amorphous oxide with a metal composition of In:Ga:Zn = 5:1:3, O atom (neighbours In at 2.08 Å (which has 4 O), In at 2.09 Å (5 O), In at 2.10 Å (6 O); 3.45 Å from the defect) at an O vacancy holding one H (charge 0; as H on metal; the missing O was bonded to 2 In and 2 Zn; nearest metals Zn at 2.0 Å, In at 2.1 Å, In at 2.1 Å, Zn at 3.2 Å and Zn at 3.5 Å)
functional: HSE06 on r2SCAN geometries
remark: not checked against measurements; a learned potential made the glass; it may ionize in a larger cell; this form is never the stable one in HSE06
¹⁷O isotropic hyperfine coupling constant: -49.8 MHz
¹⁷O hyperfine coupling Axx (smallest-magnitude principal value): -41.1 MHz
principal value of A(¹⁷O) with the second-largest magnitude: -41.3 MHz
largest-magnitude ¹⁷O A-tensor principal component: -67.1 MHz